Relaxed structures from a DFT study of a Ga vacancy near the interface of SiO2 on the polar faces of Al0.25Ga0.75N

They can include metastable forms and reference structures, such as a clean host or a free molecule. Learned potentials proposed many of the starting structures, and made any amorphous part.

A periodic cell (Al20Ga58H6N75O73Si33, net moment 1 μB), relaxed in r2SCAN:
265
Lattice="11.4786 0 0 -0.4415 11.4701 0 0.8757 -0.6175 24.9292" pbc="T T T"
N 2.28 8.811 0.429
N 8.475 7.15 0.46
N 4.601 11.032 0.573
N 9.383 4.126 0.664
N 6.223 4.858 0.735
N 3.276 5.684 0.7
N 0.143 6.415 0.687
N 5.4 7.896 0.666
N 1.854 0.383 0.849
N 1.01 3.359 0.836
N 10.731 9.529 0.83
N 7.757 10.295 0.828
N 10.349 1.105 0.923
N 7.203 1.869 0.862
N 4.111 2.66 0.943
Ga 8.013 5.376 1.243
Ga 10.272 7.677 1.226
Ga 4.073 9.264 1.207
Ga 3.718 0.812 1.305
Ga 11.133 4.666 1.332
Ga 1.902 6.997 1.261
Ga 7.197 8.48 1.295
Al 1.029 10.03 1.271
Ga 6.767 0.051 1.353
Ga 8.989 2.363 1.407
Ga 2.763 3.939 1.416
Al 4.999 6.137 1.367
Al 9.463 10.821 1.426
Al 0.571 1.621 1.457
Ga 5.888 3.134 1.497
N 8.012 5.397 3.23
N 1.948 6.959 3.244
N 10.251 7.669 3.201
N 7.139 8.431 3.239
N 4.084 9.173 3.202
N 1.078 9.932 3.185
N 6.751 0.037 3.297
N 3.701 0.803 3.269
N 0.601 1.595 3.316
N 8.947 2.357 3.346
N 2.78 3.948 3.346
N 11.142 4.639 3.274
N 4.984 6.166 3.265
N 9.423 10.746 3.295
N 5.884 3.157 3.408
Ga 1.925 0.276 3.874
Ga 10.299 1.073 3.929
Ga 4.09 2.601 3.938
Ga 1.005 3.387 3.946
Ga 9.367 4.158 3.931
Al 6.298 4.927 3.92
Al 3.24 5.694 3.905
Ga 0.139 6.426 3.876
Ga 8.491 7.166 3.889
Al 5.402 7.935 3.857
Al 2.359 8.705 3.871
Ga 10.757 9.45 3.857
Ga 7.643 10.218 3.906
Ga 4.544 10.967 3.909
Ga 7.184 1.823 3.972
N 1.913 0.273 5.811
N 6.304 4.913 5.816
N 3.21 5.685 5.806
N 0.158 6.373 5.85
N 8.497 7.165 5.84
N 5.393 7.957 5.765
N 2.381 8.663 5.79
N 10.746 9.442 5.802
N 10.29 1.047 5.859
N 7.158 1.77 5.911
N 4.074 2.583 5.871
N 0.964 3.38 5.873
N 9.413 4.14 5.879
N 7.605 10.231 5.856
N 4.566 10.935 5.864
Al 1.903 6.909 6.417
Al 4.117 9.181 6.447
Ga 1.037 9.956 6.438
Al 6.735 -0.006 6.458
Ga 3.675 0.768 6.485
Ga 0.59 1.555 6.47
Ga 8.957 2.324 6.473
Ga 5.848 3.13 6.472
Ga 2.746 3.89 6.465
Al 11.151 4.616 6.475
Ga 8.059 5.386 6.54
Ga 4.985 6.182 6.507
Ga 10.274 7.669 6.455
Ga 7.154 8.428 6.491
Ga 9.407 10.715 6.454
N 6.741 -0.021 8.342
N 1.902 6.866 8.313
N 4.163 9.13 8.346
N 3.651 0.804 8.431
N 0.622 1.495 8.401
N 8.932 2.281 8.404
N 5.799 3.159 8.423
N 2.764 3.84 8.403
N 11.137 4.555 8.366
N 10.242 7.673 8.395
N 1.053 9.998 8.385
N 9.412 10.694 8.389
N 8.017 5.34 8.504
N 5.036 6.163 8.507
N 7.119 8.383 8.455
Ga 7.122 1.792 8.891
Ga 0.089 6.367 8.924
Ga 2.366 8.669 8.912
Al 1.92 0.27 9.021
Ga 10.296 1.018 9.016
Al 4.061 2.59 8.951
Ga 3.247 5.6 9.04
Ga 7.632 10.189 8.987
Ga 0.998 3.283 9.077
Ga 9.376 4.041 9.088
Al 6.291 4.864 9.144
Ga 8.491 7.149 9.131
Al 5.409 7.931 9.146
Ga 10.761 9.447 9.052
Ga 4.564 10.937 9.085
N 6.823 1.849 10.785
N 3.954 2.622 10.805
N 0.127 6.366 10.84
N 2.341 8.542 10.84
O 7.84 9.991 10.824
N 1.929 0.267 10.946
N 10.384 1.014 10.903
N 0.952 3.188 11.047
N 9.409 3.954 11.026
N 3.19 5.622 11.045
N 10.847 9.446 10.993
N 4.396 10.854 10.966
N 6.28 4.871 11.119
N 8.517 7.121 11.088
Al 1.841 6.836 11.177
N 5.367 8.012 11.159
Ga 3.761 0.81 11.325
Ga 11.188 4.589 11.532
Ga 1.162 9.93 11.538
Al 0.583 1.364 11.649
N 7.651 1.389 11.623
Ga 5.616 3.111 11.612
Al 3.912 9.248 11.602
Ga 9.452 10.715 11.627
Ga 2.681 3.799 11.705
Ga 8.144 5.29 11.715
Ga 10.338 7.671 11.69
Ga 7.229 8.463 11.73
Al 9.292 2.223 11.814
Ga 4.959 6.181 11.802
O 5.231 2.14 13.13
O 2.558 9.687 13.065
H 2.783 3.749 13.23
H 10.601 7.805 13.195
O 11.808 0.657 13.28
O 11.426 5.139 13.257
O 8.722 5.179 13.444
O 9.577 1.964 13.496
O 7.694 8.859 13.521
O 5.054 6.143 13.65
Si 10.497 0.872 14.233
Si 10.14 5.256 14.197
Si 2.974 9.412 14.631
O 9.221 10.923 14.645
Si 5.328 2.452 14.695
O 3.436 7.878 14.686
Si 8.039 9.816 14.733
O 6.42 3.663 14.838
O 4.229 10.412 14.793
Si 4.218 6.492 14.978
O 10.117 6.669 15.093
O 3.861 2.832 15.263
O 10.288 4.112 15.318
O 3.072 5.37 15.254
O 5.852 1.175 15.55
O 6.745 10.39 15.481
O 10.949 1.512 15.659
O 1.285 3.401 15.76
O 1.893 9.622 15.815
Si 5.305 11.061 15.799
Si 2.814 3.895 15.873
O 7.744 5.851 15.872
Si 11.22 3.056 16.082
Si 7.172 4.302 16.103
Si 8.943 6.921 16.128
O 8.693 8.724 16.102
O 5.084 6.719 16.374
O 8.237 3.248 16.698
O 11.008 9.893 16.704
Si 1.05 9.525 17.19
O 6.044 4.467 17.259
Si 9.526 9.748 17.291
O 4.803 10.71 17.291
O 3.106 3.968 17.441
O 9.066 -0.404 17.544
O 10.715 3.196 17.639
Si 5.599 5.95 17.73
O 9.375 6.741 17.661
O 1.055 8.057 17.916
Si 9.139 3.21 18.05
O 1.578 10.639 18.257
O 6.904 6.573 18.504
Si 5.342 -0.311 18.848
Si 3.17 4.762 18.818
O 4.42 5.804 18.816
O 9.702 9.121 18.763
Si 8.453 0.304 18.922
O 8.799 1.873 18.889
O 8.706 4.522 18.912
Si 8.436 6.119 18.854
O 1.844 5.675 19.008
O 6.887 0.069 19.062
O 4.484 1.052 19.073
Si 1.39 7.204 19.285
Si 1.728 -0.257 19.765
O 4.438 9.885 19.762
O 3.402 3.57 19.875
O 2.106 1.302 19.963
O 2.615 7.972 19.99
Si 3.592 1.978 20.088
Si 9.908 10.015 20.131
O 11.208 10.957 20.061
O 9.113 -0.431 20.209
O 8.901 6.74 20.252
O 11.568 7.059 20.257
Si 3.288 9.244 20.729
O 2.158 10.402 20.858
Si 10.188 7.291 21.061
O 10.018 8.894 21.267
O 4.356 1.929 21.501
O 5.786 -0.257 22.068
O 3.654 8.724 22.229
O 10.102 6.538 22.518
Si 5.237 1.152 22.59
O 6.134 8.621 23.145
O 5.351 4.183 23.207
O 1.589 7.281 23.185
O 10.202 1.91 23.344
O 11.443 4.301 23.254
O 2.744 4.665 23.32
O 6.432 1.92 23.376
O 8.768 4.098 23.353
O 7.388 6.246 23.364
O 8.186 -0.574 23.543
O 1.528 0.854 23.474
O 4.654 6.595 23.512
O 8.714 8.327 23.537
Si 2.705 8.368 23.531
Ga 5.998 10.359 23.52
O 10.319 10.34 23.615
O 4.105 0.627 23.705
Ga 7.01 3.701 23.725
Ga 1.192 5.554 23.668
Si 8.942 6.742 23.652
O 1.971 9.834 23.661
Si 10.195 3.452 23.776
Si 4.192 5.053 23.829
Si 6.131 7.216 23.819
Ga 11.264 0.583 23.883
Si 2.693 -0.082 24.019
Si 8.844 9.848 23.992
H 1.916 2.724 24.74
H 11.554 9.005 24.738
H 8.038 1.223 24.766
H 5.086 2.086 24.859

A periodic cell (Al20Ga58H6N75O73Si33, charge +1), relaxed in r2SCAN:
265
Lattice="11.4786 0 0 -0.4415 11.4701 0 0.8757 -0.6175 24.9292" pbc="T T T"
N 8.499 7.148 0.474
N 2.304 8.813 0.45
N 4.629 11.037 0.589
N 9.411 4.129 0.685
N 3.3 5.688 0.723
N 0.169 6.42 0.713
N 5.422 7.903 0.686
N 6.246 4.864 0.753
N 10.759 9.535 0.85
N 7.789 10.301 0.848
N 1.884 0.389 0.866
N 10.378 1.107 0.938
N 7.233 1.875 0.878
N 1.038 3.364 0.854
N 4.139 2.666 0.955
Ga 10.297 7.684 1.238
Ga 4.099 9.272 1.221
Ga 3.748 0.819 1.314
Ga 11.161 4.671 1.347
Ga 8.037 5.379 1.254
Ga 1.929 7.003 1.278
Ga 7.224 8.486 1.303
Al 1.057 10.038 1.287
Ga 6.796 0.057 1.363
Ga 9.019 2.366 1.419
Ga 2.792 3.944 1.43
Al 5.024 6.144 1.383
Al 9.492 10.826 1.443
Al 0.6 1.627 1.469
Ga 5.915 3.139 1.508
N 8.044 5.412 3.246
N 10.282 7.686 3.222
N 4.115 9.188 3.222
N 1.109 9.948 3.207
N 6.784 0.049 3.315
N 3.733 0.819 3.284
N 0.634 1.609 3.333
N 11.178 4.653 3.292
N 5.016 6.182 3.285
N 1.981 6.975 3.265
N 7.17 8.444 3.255
N 9.457 10.759 3.316
N 8.983 2.368 3.367
N 5.918 3.168 3.423
N 2.815 3.961 3.364
Ga 1.961 0.293 3.886
Ga 10.336 1.084 3.941
Ga 4.125 2.616 3.949
Ga 9.401 4.177 3.933
Al 6.329 4.94 3.928
Al 3.272 5.709 3.916
Ga 0.173 6.443 3.882
Ga 8.522 7.182 3.899
Al 5.434 7.951 3.87
Al 2.392 8.723 3.886
Ga 10.792 9.466 3.874
Ga 7.677 10.229 3.913
Ga 4.574 10.982 3.916
Ga 7.216 1.835 3.978
Ga 1.041 3.401 3.956
N 1.955 0.299 5.832
N 6.339 4.931 5.828
N 3.244 5.709 5.822
N 5.431 7.982 5.788
N 2.418 8.691 5.812
N 10.784 9.47 5.833
N 10.333 1.063 5.884
N 7.199 1.785 5.926
N 4.117 2.606 5.887
N 1.005 3.401 5.89
N 9.453 4.171 5.886
N 0.196 6.402 5.863
N 8.532 7.191 5.86
N 7.647 10.249 5.875
N 4.598 10.958 5.875
Ga 8.999 2.356 6.449
Al 1.941 6.938 6.426
Al 6.766 0.006 6.451
Ga 3.718 0.798 6.502
Ga 0.638 1.579 6.479
Ga 5.89 3.146 6.484
Ga 2.79 3.912 6.475
Al 11.195 4.646 6.473
Ga 8.09 5.411 6.538
Ga 5.019 6.202 6.51
Ga 10.313 7.69 6.457
Ga 7.19 8.452 6.502
Al 4.152 9.209 6.462
Ga 1.081 9.988 6.453
Ga 9.441 10.736 6.47
N 6.767 -0.026 8.337
N 1.943 6.909 8.329
N 0.668 1.528 8.427
N 8.993 2.332 8.386
N 5.871 3.162 8.445
N 2.816 3.868 8.417
N 11.192 4.603 8.368
N 10.285 7.706 8.411
N 4.2 9.169 8.369
N 1.098 10.044 8.416
N 9.447 10.724 8.446
N 3.697 0.847 8.45
N 8.048 5.378 8.508
N 5.073 6.188 8.513
N 7.16 8.419 8.492
Ga 7.211 1.768 8.848
Ga 0.14 6.408 8.932
Ga 2.409 8.708 8.93
Ga 10.339 1.085 8.971
Al 4.123 2.626 8.995
Ga 3.282 5.634 9.045
Ga 10.828 9.463 9.034
Ga 7.648 10.217 8.999
Al 1.984 0.319 9.065
Ga 1.048 3.328 9.074
Ga 9.426 4.101 9.058
Ga 8.532 7.175 9.129
Al 5.439 7.954 9.146
Ga 4.579 10.985 9.111
Al 6.319 4.881 9.15
N 6.766 1.821 10.71
N 3.982 2.709 10.839
N 10.325 1.09 10.905
N 0.172 6.448 10.859
N 2.378 8.616 10.867
O 7.868 10.103 10.925
N 1.974 0.342 10.991
N 0.956 3.233 11.048
N 9.473 4.06 10.987
N 3.206 5.675 11.043
N 10.888 9.493 11.037
N 4.438 10.932 11.001
N 6.29 4.9 11.117
N 8.551 7.175 11.088
Al 1.889 6.909 11.199
N 5.396 8.049 11.157
Ga 9.548 10.77 11.318
Ga 3.85 0.915 11.486
Ga 11.233 4.666 11.516
Al 0.594 1.424 11.638
Al 3.97 9.307 11.59
Ga 1.225 10.014 11.602
N 7.435 2.228 11.688
Ga 2.696 3.853 11.707
Ga 8.141 5.332 11.681
Ga 10.363 7.689 11.725
Ga 7.237 8.467 11.733
Al 9.279 2.374 11.802
Ga 5.634 3.138 11.757
Ga 4.971 6.203 11.796
O 4.979 1.931 13.112
O 2.5 9.785 13.103
O 11.718 0.62 13.207
H 2.753 3.817 13.234
H 10.583 7.87 13.232
O 11.388 5.164 13.259
O 9.458 1.881 13.444
O 8.671 5.12 13.409
O 7.636 8.797 13.522
O 5.013 6.111 13.642
Si 10.425 0.835 14.178
Si 10.083 5.213 14.173
O 9.184 10.831 14.37
O 3.225 7.75 14.54
Si 2.924 9.33 14.621
Si 5.169 2.303 14.681
O 6.279 3.52 14.745
Si 8.011 9.75 14.723
O 4.308 10.149 14.778
Si 4.114 6.444 14.936
O 10.04 6.608 15.08
O 10.197 4.018 15.237
O 3.733 2.715 15.284
O 3.033 5.272 15.25
O 5.721 1.045 15.529
O 6.774 10.395 15.497
O 10.85 1.436 15.617
O 1.181 3.334 15.709
O 7.631 5.802 15.78
Si 5.272 10.931 15.802
Si 2.712 3.815 15.875
O 1.916 9.582 15.852
Si 11.122 2.99 16.043
Si 7.029 4.248 15.987
Si 8.839 6.855 16.083
O 8.668 8.691 16.058
O 4.961 6.764 16.327
O 8.103 3.227 16.622
O 10.996 9.81 16.664
O 5.876 4.458 17.107
Si 1.034 9.463 17.203
Si 9.525 9.679 17.28
O 4.732 10.597 17.279
O 2.937 3.886 17.449
O 8.64 11.014 17.489
O 10.587 3.149 17.58
O 9.25 6.695 17.619
Si 5.481 5.934 17.652
O 1.04 7.992 17.916
Si 9.004 3.172 17.979
O 1.526 10.585 18.274
O 6.795 6.514 18.444
O 4.314 5.758 18.738
Si 5.303 -0.405 18.836
O 8.671 1.825 18.797
Si 3.086 4.695 18.813
Si 8.323 6.07 18.822
O 9.697 9.075 18.753
Si 8.414 0.242 18.856
O 8.579 4.47 18.858
O 6.864 -0.068 18.985
O 4.475 0.974 19.072
O 1.768 5.605 19.059
Si 1.339 7.147 19.304
Si 1.704 -0.309 19.789
O 4.407 9.804 19.763
O 3.403 3.509 19.854
O 2.101 1.246 19.974
O 2.561 7.907 20.021
Si 3.591 1.918 20.085
Si 9.873 9.981 20.125
O 11.186 10.904 20.099
O 9.094 -0.445 20.154
O 8.82 6.688 20.209
O 11.489 7.041 20.236
Si 3.258 9.178 20.74
O 2.14 10.347 20.871
Si 10.101 7.252 21.032
O 9.911 8.852 21.255
O 4.37 1.897 21.49
O 5.81 -0.268 22.071
O 3.655 8.683 22.237
O 10.048 6.505 22.487
Si 5.26 1.143 22.59
O 5.362 4.175 23.229
O 1.585 7.286 23.222
O 6.144 8.621 23.16
O 11.453 4.317 23.273
O 2.76 4.663 23.346
O 6.454 1.918 23.373
O 10.229 1.912 23.366
O 8.785 4.096 23.381
O 7.389 6.239 23.386
O 1.555 0.854 23.492
O 4.666 6.594 23.537
Ga 6.025 10.361 23.528
O 8.213 -0.578 23.559
O 8.729 8.318 23.573
Si 2.718 8.36 23.554
O 10.346 10.334 23.62
O 4.135 0.626 23.717
Ga 7.025 3.698 23.737
Ga 1.212 5.555 23.691
Si 8.944 6.729 23.666
O 2.005 9.835 23.681
Si 10.216 3.454 23.796
Si 6.141 7.218 23.839
Ga 11.29 0.578 23.892
Si 4.209 5.051 23.851
Si 2.723 -0.08 24.035
Si 8.872 9.844 24.007
H 8.071 1.229 24.781
H 1.946 2.731 24.758
H 11.582 9.012 24.758
H 5.111 2.092 24.87

A periodic cell (Al20Ga58H6N75O73Si33, charge +3), relaxed in HSE06:
265
Lattice="11.4786 0 0 -0.4415 11.4701 0 0.8757 -0.6175 24.9292" pbc="T T T"
N 8.485 7.153 0.484
N 2.3 8.808 0.461
N 4.617 11.037 0.616
N 9.395 4.127 0.708
N 3.289 5.686 0.728
N 0.159 6.418 0.718
N 5.411 7.899 0.699
N 6.231 4.857 0.775
N 1.874 0.384 0.89
N 7.215 1.873 0.917
N 1.027 3.361 0.869
N 10.746 9.528 0.862
N 7.764 10.293 0.881
N 10.358 1.112 0.971
N 4.13 2.66 0.985
Ga 8.021 5.382 1.244
Ga 10.285 7.677 1.231
Ga 4.086 9.267 1.216
Ga 3.734 0.813 1.32
Ga 11.15 4.669 1.339
Ga 1.918 7.002 1.267
Ga 7.206 8.476 1.304
Al 1.046 10.029 1.276
Ga 6.779 0.053 1.378
Ga 9.001 2.368 1.434
Ga 2.78 3.943 1.425
Al 5.009 6.141 1.38
Al 9.479 10.822 1.437
Al 0.586 1.623 1.472
Ga 5.901 3.139 1.53
N 10.264 7.671 3.225
N 4.1 9.18 3.231
N 1.093 9.934 3.211
N 3.716 0.808 3.303
N 0.619 1.599 3.344
N 11.159 4.645 3.296
N 8.025 5.406 3.252
N 4.995 6.173 3.292
N 1.963 6.962 3.267
N 7.151 8.435 3.265
N 9.438 10.745 3.323
N 6.766 0.044 3.352
N 8.958 2.36 3.402
N 2.796 3.953 3.372
N 5.899 3.157 3.463
Ga 1.942 0.275 3.867
Ga 10.32 1.068 3.917
Ga 4.094 2.606 3.937
Ga 1.02 3.395 3.941
Ga 9.383 4.178 3.917
Al 6.311 4.941 3.916
Al 3.252 5.701 3.907
Ga 0.158 6.434 3.866
Ga 8.503 7.173 3.886
Al 5.414 7.941 3.859
Al 2.377 8.706 3.872
Ga 10.776 9.449 3.85
Ga 7.66 10.214 3.902
Ga 4.552 10.965 3.91
Ga 7.195 1.823 3.991
N 1.932 0.277 5.828
N 6.315 4.93 5.833
N 3.225 5.69 5.827
N 5.411 7.966 5.787
N 2.397 8.668 5.808
N 10.761 9.447 5.821
N 10.314 1.041 5.878
N 4.08 2.589 5.898
N 0.979 3.386 5.887
N 9.43 4.167 5.886
N 0.175 6.385 5.863
N 8.509 7.175 5.858
N 7.626 10.229 5.885
N 4.574 10.939 5.891
N 7.171 1.777 6.012
Al 6.739 -0.041 6.436
Ga 0.619 1.561 6.443
Ga 9.021 2.356 6.402
Ga 5.83 3.17 6.424
Al 1.917 6.918 6.408
Ga 10.29 7.671 6.434
Al 4.127 9.182 6.44
Ga 1.056 9.958 6.416
Ga 9.426 10.709 6.441
Ga 3.687 0.774 6.478
Ga 2.754 3.902 6.456
Al 11.174 4.634 6.453
Ga 8.07 5.405 6.522
Ga 4.992 6.199 6.495
Ga 7.168 8.429 6.485
N 1.919 6.877 8.324
N 6.756 -0.018 8.385
N 0.631 1.506 8.402
N 8.97 2.316 8.384
N 2.787 3.842 8.414
N 11.154 4.569 8.361
N 10.253 7.675 8.395
N 4.181 9.141 8.354
N 1.071 10 8.386
N 9.431 10.692 8.428
N 3.661 0.813 8.451
Ga 7.166 1.814 8.497
N 5.834 3.155 8.465
N 8.019 5.357 8.505
N 5.052 6.168 8.519
N 7.133 8.401 8.484
Ga 10.313 1.042 8.927
Al 4.081 2.595 8.948
Ga 0.108 6.378 8.895
Ga 2.388 8.677 8.9
Al 1.922 0.271 8.995
Ga 1.012 3.3 9.037
Ga 9.391 4.089 9.036
Ga 3.261 5.61 9.019
Ga 10.809 9.421 9
Ga 7.649 10.181 8.978
Al 6.303 4.88 9.141
Ga 8.505 7.157 9.116
Al 5.418 7.937 9.14
Ga 4.547 10.936 9.067
N 4.004 2.624 10.815
N 0.133 6.388 10.821
N 2.36 8.562 10.837
N 1.9 0.273 10.936
N 10.295 1.036 10.864
O 7.896 10.031 10.894
N 0.923 3.192 11.028
N 9.386 3.986 10.983
N 3.187 5.628 11.029
N 10.886 9.437 11.011
N 4.404 10.888 10.966
N 6.286 4.873 11.132
Al 1.851 6.856 11.143
N 8.524 7.135 11.078
N 5.38 8.041 11.164
Ga 3.718 0.814 11.286
Ga 9.566 10.706 11.296
Ga 11.188 4.628 11.51
N 7.444 1.274 11.644
Al 0.56 1.384 11.6
Al 3.919 9.274 11.615
Ga 1.208 9.934 11.573
Al 9.325 2.325 11.747
Ga 2.635 3.823 11.677
Ga 8.142 5.328 11.721
Ga 10.346 7.64 11.704
Ga 5.412 3.357 11.815
Ga 4.919 6.244 11.809
Ga 7.234 8.434 11.753
N 6.974 0.426 12.15
O 2.562 9.709 13.062
O 11.641 0.643 13.164
O 5.284 2.181 13.154
H 2.864 3.721 13.192
O 11.403 5.167 13.225
H 10.58 7.828 13.21
O 9.367 1.892 13.391
O 8.724 5.155 13.42
O 7.657 8.81 13.516
O 5.01 6.062 13.629
Si 10.367 0.868 14.158
Si 10.133 5.254 14.193
O 9.135 10.872 14.345
O 3.419 7.831 14.599
Si 2.97 9.371 14.64
Si 8.006 9.754 14.738
Si 5.324 2.451 14.756
O 4.243 10.345 14.795
O 6.412 3.653 14.864
Si 4.172 6.44 14.967
O 10.097 6.652 15.085
O 10.292 4.067 15.25
O 3.018 5.322 15.21
O 3.841 2.817 15.256
O 5.833 1.131 15.522
O 6.744 10.386 15.471
O 10.836 1.493 15.558
O 1.266 3.3 15.713
O 7.73 5.846 15.848
O 1.891 9.566 15.811
Si 5.289 11.022 15.82
Si 2.769 3.863 15.877
Si 11.193 3.011 16.049
Si 7.165 4.306 16.127
Si 8.925 6.909 16.125
O 8.694 8.73 16.062
O 5.04 6.668 16.348
O 8.244 3.257 16.682
O 11.002 9.85 16.669
Si 1.041 9.489 17.197
O 6.032 4.454 17.265
Si 9.542 9.731 17.308
O 4.784 10.691 17.299
O 3.038 3.973 17.432
O 9.086 -0.417 17.513
O 10.704 3.151 17.595
Si 5.568 5.933 17.732
O 9.338 6.76 17.653
O 1.049 8.03 17.922
Si 9.134 3.2 18.043
O 1.547 10.622 18.242
O 6.882 6.556 18.486
Si 3.138 4.742 18.829
O 4.385 5.787 18.799
O 9.715 9.116 18.769
Si 5.347 -0.339 18.868
Si 8.457 0.289 18.901
O 8.784 1.861 18.859
O 8.719 4.524 18.884
Si 8.415 6.116 18.856
O 6.9 0.026 19.023
O 1.817 5.652 19.038
O 4.507 1.028 19.1
Si 1.379 7.186 19.305
Si 1.728 -0.277 19.762
O 4.448 9.858 19.774
O 3.408 3.539 19.855
O 2.119 1.275 19.956
O 2.615 7.947 19.989
Si 3.599 1.954 20.101
Si 9.909 10.012 20.142
O 11.211 10.942 20.074
O 9.121 -0.429 20.187
O 8.889 6.734 20.244
O 11.552 7.069 20.27
Si 3.288 9.216 20.73
O 2.158 10.373 20.841
Si 10.168 7.29 21.066
O 9.984 8.891 21.277
O 4.345 1.925 21.523
O 5.802 -0.232 22.1
O 3.648 8.713 22.234
O 10.077 6.543 22.522
Si 5.234 1.167 22.617
O 5.375 4.223 23.223
O 1.6 7.282 23.232
O 6.126 8.635 23.196
O 11.446 4.312 23.303
O 6.412 1.941 23.422
O 10.205 1.915 23.397
O 8.778 4.116 23.416
O 2.761 4.662 23.358
O 7.385 6.254 23.395
O 1.537 0.85 23.541
Si 2.726 8.36 23.549
Ga 6.015 10.376 23.537
O 8.199 -0.564 23.612
O 4.647 6.616 23.557
O 8.708 8.329 23.588
O 4.117 0.63 23.744
Ga 7.016 3.709 23.742
Ga 1.211 5.552 23.684
Si 8.939 6.742 23.67
O 2.004 9.83 23.712
O 10.329 10.334 23.696
Si 10.204 3.458 23.813
Si 4.205 5.065 23.849
Si 6.133 7.223 23.847
Ga 11.269 0.585 23.912
Si 8.849 9.846 24.041
Si 2.711 -0.084 24.056
H 8.051 1.226 24.822
H 1.932 2.714 24.774
H 11.568 9.013 24.772
H 5.125 2.079 24.902
